Computed values

| crystal | system | functional | remark | XPS chemical shift of Ru 3d5/2 from the substrate component [eV] | Ru 3d5/2 core-level shift excluding final-state screening, relative to the same line of the substrate [eV] | Ru 3d5/2 XPS shift due to final-state effects, measured from the substrate's own peak [eV] |
|---|---|---|---|---|---|---|
| bare RuAl(110) | surface Ru atom (bonded to 6 Al and 4 Ru, and to Cl of the adsorbate; level with the adsorbate-free surface's top heavy atom; one of 3 alike) beside reacted WOCl4 (split into Cl3OW (on Al and Ru) and Cl (on Al and Ru)), coverage 1.00 per nm² | r²SCAN ΔSCF on r²SCAN+rVV10 geometries | its lab check passed, but had no case like this; other products may be lower | -0.06 | 0.04 | -0.10 |